When orthorhombic Al4CuIrTa4 (Amm2) is calculated with PBEsol, the heat of formation is -0.3 eV atom⁻¹.
We ran rev-vdW-DF2 on orthorhombic AgIrPt2 (Pmmm) and found that its heat of formation is 0.1 eV atom⁻¹.
When Mg4Cl3FAt4 (I-42m) is calculated with LDA, the heat of formation is -1.5 eV atom⁻¹.
When In7P4Sb3 (R3m) is calculated with optB88-vdW (remark: doubtful: it includes the strain energy of another functional's geometry), the heat of formation is -0.1 eV atom⁻¹.
When trigonal Pt2SSe5Sn (P3m1) is calculated with MS0 (remark: doubtful: it includes the strain energy of another functional's geometry), the heat of formation is -0.4 eV atom⁻¹.
When MgInGa4S8 (F-43m) is calculated with MACE-MPA-0 (machine-learned potential), the heat of formation is -0.7 eV atom⁻¹.
We ran HSE06 on cubic ZnZr3 (Pm-3n) (remark: doubtful: it includes the strain energy of another functional's geometry) and found that its heat of formation is -0.1 eV atom⁻¹.
We ran PET-OMAD-S (machine-learned potential) on trigonal BiBr6KSr (P312) and found that its heat of formation is -1.6 eV atom⁻¹.